{"formula": "SiPh(OMe)3 adsorbed on bare W(110)", "case": "coverage 0.67 per nm², intact", "xc": "rev-vdW-DF2", "d_min(C_ads-W_surf) [Å]": 2.20}